{"compound": "c-boron nitride", "system": "Fe dopant on a B site (Fe(B)), total spin moment of 4 μB in the +1 charge state and 5 μB in the 0 charge state, with a metastable structure in the +1 charge state", "method": "DFT-HSE06", "remark": "a lower electronic state was found; such values missed their lab check", "E(q = +1, R_eq of q = 0) − E(q = +1, R_eq of q = +1) [eV]": 0.39, "Huang-Rhys parameter for charge state +1, from the relaxed geometry of charge state 0": 3.8, "effective phonon energy at charge +1, +1/0 configuration coordinate [meV]": 82, "E(q = 0, R_eq of q = +1) − E(q = 0, R_eq of q = 0) [eV]": 0.46, "Huang-Rhys parameter for charge state 0, from the relaxed geometry of charge state +1": 4.2, "effective phonon energy at charge 0, +1/0 configuration coordinate [meV]": 94}